Simulation summary

r2SCAN meta-GGA predicts that an In atom (bonded to 5 O; 3.78 Å from the defect) at an O vacancy holding two H (charge +2; as one H on metal and a hydroxyl; the missing O was bonded to 1 In, 1 Ga and 2 Zn; nearest metals Ga at 1.8 Å, Zn at 2.1 Å, In at 2.3 Å, Zn at 2.5 Å and Zn at 3.3 Å) in amorphous InGaZnO4 (cooled at 270 K/ps) (remark: such values missed their lab check, which had only other elements; a learned potential made the glass) has a C_Q(¹¹⁵In) of -193 MHz and an asymmetry η_Q of the quadrupole coupling tensor of 0.87.